- barium zirconium tin oxide Ba2ZrSnO6 (Fm-3m): LDA (remark: doubtful: it includes the strain energy of another functional's geometry) formation energy referenced to the I4/mcm phases of BaZrO3 and BaSnO3 -31.06 meV per atom